Rb4I7Cl in Amm2 by r2SCAN+rVV10 (remark: doubtful: the cell and its end members may not have kept one structure) → formation energy referenced to the I4/mmm phases of RbCl2 and RbI2 19.78 meV atom⁻¹